DFT results

Task: estimate the DFT-r2SCAN result for L21 AlTiZr<sub>2</sub>.
Answer: first moment of the normalized zirconium partial phonon density of states 142 cm^-1, first moment of the normalized titanium partial phonon density of states 161 cm^-1 and first moment of the normalized aluminum partial phonon density of states 243 cm^-1

Task: estimate the r2SCAN+rVV10 result for O<sub>12</sub>S<sub>3</sub>V (P-1).
Answer: first moment of the normalized vanadium partial phonon density of states 347 cm^-1, first moment of the normalized sulfur partial phonon density of states 593 cm^-1 and first moment of the normalized oxygen partial phonon density of states 492 cm^-1

Task: estimate the DFT-r2SCAN result for Fe3VSe4 (P-4).
Answer: first moment of the normalized iron partial phonon density of states 181 cm^-1, first moment of the normalized vanadium partial phonon density of states 268 cm^-1 and first moment of the normalized selenium partial phonon density of states 158 cm^-1

Q: What does r2SCAN+rVV10 give for AlCs<sub>6</sub>K<sub>3</sub>Sb<sub>4</sub> (P6<sub>3</sub>/mmc)?
A: The first moment of the normalized cesium partial phonon density of states is 50 cm^-1, the first moment of the normalized potassium partial phonon density of states is 104 cm^-1, the first moment of the normalized aluminum partial phonon density of states is 242 cm^-1 and the first moment of the normalized antimony partial phonon density of states is 77 cm^-1.

Q: What does DFT-r2SCAN give for fergusonite DyNbO<sub>4</sub>?
A: The first moment of the normalized dysprosium partial phonon density of states is 137 cm^-1, the first moment of the normalized niobium partial phonon density of states is 266 cm^-1 and the first moment of the normalized oxygen partial phonon density of states is 444 cm^-1.

Task: estimate the DFT-r2SCAN result for SnTi<sub>2</sub> (P6<sub>3</sub>/mmc).
Answer: centroid of the phonon DOS 185 cm^-1, T<sub>D</sub> derived from the average phonon frequency 355 K, largest gap in the phonon spectrum 0 cm^-1, energy of zero-point lattice vibrations 34.4 meV per atom and mass-specific isochoric heat capacity at 298 K 0.324 J/(g K)

Q: What does r2SCAN+rVV10 give for NaCl-type BaPo?
A: The first moment of the normalized barium partial phonon density of states is 79 cm^-1 and the first moment of the normalized polonium partial phonon density of states is 61 cm^-1.

Task: estimate the DFT-r2SCAN result for CaS<sub>3</sub>Sn (R-3).
Answer: first moment of the normalized calcium partial phonon density of states 175 cm^-1, first moment of the normalized tin partial phonon density of states 134 cm^-1 and first moment of the normalized sulfur partial phonon density of states 228 cm^-1

Task: estimate the DFT-r2SCAN result for zircon-type O<sub>4</sub>TbV.
Answer: first moment of the normalized terbium partial phonon density of states 137 cm^-1, first moment of the normalized vanadium partial phonon density of states 434 cm^-1 and first moment of the normalized oxygen partial phonon density of states 435 cm^-1

Q: What does DFT-r2SCAN give for Ca<sub>2</sub>N<sub>2</sub>Sr (P-3m1)?
A: The first moment of the normalized strontium partial phonon density of states is 104 cm^-1, the first moment of the normalized calcium partial phonon density of states is 218 cm^-1 and the first moment of the normalized nitrogen partial phonon density of states is 329 cm^-1.

Q: What does DFT-r2SCAN give for BaIn<sub>4</sub> (I4/mmm)?
A: The first moment of the normalized barium partial phonon density of states is 64 cm^-1 and the first moment of the normalized indium partial phonon density of states is 93 cm^-1.

Task: estimate the r2SCAN+rVV10 result for Br<sub>5</sub>KPb<sub>2</sub> (I4/mcm).
Answer: first moment of the normalized potassium partial phonon density of states 84 cm^-1, first moment of the normalized lead partial phonon density of states 58 cm^-1 and first moment of the normalized bromine partial phonon density of states 90 cm^-1

Task: estimate the r2SCAN+rVV10 result for BeCd<sub>4</sub>Te<sub>5</sub> (I-4).
Answer: first moment of the normalized cadmium partial phonon density of states 96 cm^-1, first moment of the normalized beryllium partial phonon density of states 405 cm^-1 and first moment of the normalized tellurium partial phonon density of states 110 cm^-1

Q: What does DFT-r2SCAN give for CdCu<sub>2</sub>SSe<sub>3</sub>Sn (Cm)?
A: The first moment of the normalized copper partial phonon density of states is 111 cm^-1, the first moment of the normalized cadmium partial phonon density of states is 97 cm^-1, the first moment of the normalized tin partial phonon density of states is 138 cm^-1, the first moment of the normalized selenium partial phonon density of states is 151 cm^-1 and the first moment of the normalized sulfur partial phonon density of states is 255 cm^-1.

Q: What does r2SCAN+U give for BaMn2O3 (Immm)?
A: The first moment of the normalized barium partial phonon density of states is 100 cm^-1, the first moment of the normalized manganese partial phonon density of states is 197 cm^-1 and the first moment of the normalized oxygen partial phonon density of states is 337 cm^-1.

Task: estimate the DFT-r2SCAN result for CaS<sub>4</sub>Sc<sub>2</sub> (Pnma).
Answer: first moment of the normalized calcium partial phonon density of states 155 cm^-1, first moment of the normalized scandium partial phonon density of states 211 cm^-1 and first moment of the normalized sulfur partial phonon density of states 234 cm^-1

Q: What does r2SCAN+rVV10 give for Ba<sub>2</sub>GeS<sub>10</sub>Sb<sub>4</sub> (P4<sub>2</sub>/mbc)?
A: The first moment of the normalized barium partial phonon density of states is 75 cm^-1, the first moment of the normalized germanium partial phonon density of states is 208 cm^-1, the first moment of the normalized antimony partial phonon density of states is 113 cm^-1 and the first moment of the normalized sulfur partial phonon density of states is 218 cm^-1.

Q: What does DFT-r2SCAN give for GeSbZr (P4/nmm)?
A: The first moment of the normalized zirconium partial phonon density of states is 175 cm^-1, the first moment of the normalized germanium partial phonon density of states is 154 cm^-1 and the first moment of the normalized antimony partial phonon density of states is 121 cm^-1.

Task: estimate the DFT-r2SCAN result for S<sub>4</sub>Y<sub>2</sub>Zn (Pnma).
Answer: first moment of the normalized yttrium partial phonon density of states 141 cm^-1, first moment of the normalized zinc partial phonon density of states 144 cm^-1 and first moment of the normalized sulfur partial phonon density of states 235 cm^-1

Task: estimate the DFT-r2SCAN result for As<sub>4</sub>CdGe<sub>2</sub>Zn (I-4).
Answer: first moment of the normalized cadmium partial phonon density of states 107 cm^-1, first moment of the normalized zinc partial phonon density of states 141 cm^-1, first moment of the normalized germanium partial phonon density of states 187 cm^-1 and first moment of the normalized arsenic partial phonon density of states 177 cm^-1

Q: What does r2SCAN+U give for Ga<sub>2</sub>O<sub>4</sub>V (Imma)?
A: The centroid of the phonon DOS is 377 cm^-1, the T<sub>D</sub> derived from the average phonon frequency is 723 K, the largest gap in the phonon spectrum is 0 cm^-1, the energy of zero-point lattice vibrations is 70.1 meV per atom and the mass-specific isochoric heat capacity at 298 K is 0.514 J/(g K).

Task: estimate the DFT-r2SCAN result for Al<sub>2</sub>Fe (Fddd).
Answer: centroid of the phonon DOS 278 cm^-1, T<sub>D</sub> derived from the average phonon frequency 533 K, largest gap in the phonon spectrum 0 cm^-1, energy of zero-point lattice vibrations 51.6 meV per atom and mass-specific isochoric heat capacity at 298 K 0.581 J/(g K)

Q: What does r2SCAN+rVV10 give for Sr2BiAlSe5 (Cmc21)?
A: The first moment of the normalized strontium partial phonon density of states is 104 cm^-1, the first moment of the normalized bismuth partial phonon density of states is 81 cm^-1, the first moment of the normalized aluminum partial phonon density of states is 303 cm^-1 and the first moment of the normalized selenium partial phonon density of states is 129 cm^-1.

Q: What does r2SCAN+rVV10 give for LaSe<sub>3</sub>Y (Pnma)?
A: The first moment of the normalized lanthanum partial phonon density of states is 112 cm^-1, the first moment of the normalized yttrium partial phonon density of states is 134 cm^-1 and the first moment of the normalized selenium partial phonon density of states is 136 cm^-1.

Q: What does DFT-r2SCAN give for Cd2B2O5 (P-1)?
A: The first moment of the normalized cadmium partial phonon density of states is 128 cm^-1, the first moment of the normalized boron partial phonon density of states is 888 cm^-1 and the first moment of the normalized oxygen partial phonon density of states is 490 cm^-1.

Task: estimate the DFT-r2SCAN result for LiO<sub>12</sub>P<sub>4</sub>Y (C2/c).
Answer: first moment of the normalized lithium partial phonon density of states 394 cm^-1, first moment of the normalized yttrium partial phonon density of states 175 cm^-1, first moment of the normalized phosphorus partial phonon density of states 645 cm^-1 and first moment of the normalized oxygen partial phonon density of states 535 cm^-1

Task: estimate the r2SCAN+rVV10 result for 2H-MoTe<sub>2</sub> (P6<sub>3</sub>/mmc).
Answer: first moment of the normalized molybdenum partial phonon density of states 206 cm^-1 and first moment of the normalized tellurium partial phonon density of states 136 cm^-1

Q: What does r2SCAN+rVV10 give for YCl3 (C2/m)?
A: The first moment of the normalized yttrium partial phonon density of states is 151 cm^-1 and the first moment of the normalized chlorine partial phonon density of states is 165 cm^-1.

Q: What does DFT-r2SCAN give for EuGa<sub>2</sub>O<sub>8</sub>Si<sub>2</sub> (P-3)?
A: The first moment of the normalized europium partial phonon density of states is 86 cm^-1, the first moment of the normalized gallium partial phonon density of states is 257 cm^-1, the first moment of the normalized silicon partial phonon density of states is 596 cm^-1 and the first moment of the normalized oxygen partial phonon density of states is 491 cm^-1.

Task: estimate the r2SCAN+rVV10 result for Mg<sub>4</sub>MnTe<sub>5</sub> (I-4).
Answer: first moment of the normalized magnesium partial phonon density of states 227 cm^-1, first moment of the normalized manganese partial phonon density of states 154 cm^-1 and first moment of the normalized tellurium partial phonon density of states 95 cm^-1

Q: What does r2SCAN+rVV10 give for AsBi<sub>2</sub>S<sub>2</sub> (C2/m)?
A: The first moment of the normalized bismuth partial phonon density of states is 76 cm^-1, the first moment of the normalized arsenic partial phonon density of states is 163 cm^-1 and the first moment of the normalized sulfur partial phonon density of states is 207 cm^-1.

Task: estimate the DFT-r2SCAN result for FeZr<sub>3</sub> (C2/m).
Answer: first moment of the normalized zirconium partial phonon density of states 132 cm^-1 and first moment of the normalized iron partial phonon density of states 160 cm^-1